triclinic Cu₃Nb₂O₈ (space group P1̄, no. 2), (001) surface plane, 17.3 Å film / r²SCAN (remark: not the ground state) / specific surface energy 1.01 J m-2